Simulation summary

Task: estimate the RPBE result for NH2 adsorbate on a clean IrO2(110) substrate (coverage 0.83 × 10¹⁴ cm⁻², molecular state) (remark: the thin slab distorts).
Answer: shortest bond length between an N atom of the adsorbate and an Ir atom of the surface 1.92 Å